Calculated properties

Formula & Space group & System & Method & Remark & Isotropic hyperfine constant a(²⁹Si) [MHz] & b(²⁹Si) (A∥ = a + 2b) [MHz] \\
\hline
silicon & - & Sn-Te pair (SnSi–TeSi), charge +1, spin 1/2, about C3v symmetry, nucleus: Si with 4 Si at 2.35 to 2.36 Å, 4.49 Å from the atom with the most spin, mean of 3 alike & PBEsol on HSE06 geometries & probably depends on the cell's size; the isotropic part lacks core polarization & -16.3 & -0.07 \\
4H-silicon carbide & P6$_{3}$mc & Mo interstitial defect (Mo$_{\mathrm{i}}$), 4H polytype, charge +3, spin 3/2, about C3v symmetry, nucleus: Si with 4 C at 1.88 to 1.91 Å, 3.69 Å from the atom with the most spin, mean of 3 alike & DD-PBE0 on HSE06 geometries & the ground state is unsure; the isotropic part lacks core polarization & -2.87 & -0.59 \\
β-silicon nitride & P6$_{3}$/m & Al-Hf pair (AlSi–HfSi), charge 0, spin 1/2, about Cs symmetry, nucleus: Si with 4 N at 1.73 to 1.75 Å, 3.26 Å from the atom with the most spin, mean of 2 alike & r2SCAN on HSE06 geometries & the isotropic part lacks core polarization & 5.08 & -0.47 \\
zinc-blende SiGe & F-43m & Nb on Si's site, an ordered alloy, charge 0, spin 1/2, about D2d symmetry, nucleus: Si with 4 Ge at 2.40 Å, 3.95 Å from the atom with the most spin, mean of 4 alike & hybrid DFT (HSE06) & the isotropic part lacks core polarization & -1.58 & 0.33 \\
zircon-type hafnium orthosilicate & - & Al-La pair (AlSi–LaHf), charge -1, spin 1/2, about C1 symmetry, nucleus: Si with 4 O at 1.62 to 1.64 Å, 2.95 Å from the atom with the most spin & r2SCAN on HSE06 geometries & the isotropic part lacks core polarization & 7.18 & -0.46 \\